[r²SCAN+rVV10] Pd3Se2 (space group No. 155): V/N = 18.6 Å³ per atom
[DFT (r2SCAN)] Lu4N16NaOPSi8 (space group No. 1): formation energy per atom = -1.49 eV per atom
[DD-RSH-CAM with spin-orbit coupling] BBiGeO5 (space group No. 144): calculated DD-RSH-CAM direct–fundamental gap difference Eg,dir − Eg = 0.14 eV
[DFT (r2SCAN)] SSe2Si12Ti9 (space group No. 119): shear modulus G = 91 GPa, Young's modulus = 219 GPa
[r²SCAN+rVV10] Be3MgPo2Te2 (space group No. 156): calculated Eg = 1.35 eV
[hybrid DFT (HSE06)] BaBeBiLaS5 (space group No. 19): calculated direct gap Eg^dir = 2.91 eV, calculated Eg^SOC = 2.56 eV
[DFT (r2SCAN)] BiCu4Li2O8 (space group No. 139): magnetization M = 0.00 μB per atom
[r²SCAN+rVV10] CuInSSe2Zr (010) (space group No. 63): valence band maximum below the vacuum level = 4.68 eV
[DFT (r2SCAN)] HfOsV (space group No. 74): shear modulus G = 83 GPa, Young's modulus = 222 GPa
[the study of doping limits (r²SCAN, against HSE06's band edges)] OSeSr2 (space group No. 59): p-type pinning energy relative to the VBM = -0.17 eV, CBM energy minus n-type Fermi-level pinning energy = -0.80 eV
[r²SCAN+U] Mg4NiO5 (space group Ama2): theoretical density = 4.16 g/cm3
[hybrid DFT (HSE06)] Ba2ScZrO5F (space group P4mm): calculated direct gap Eg^dir = 4.77 eV, theoretical density = 5.78 g/cm3, ΔE vs. competing phases = 39 meV per atom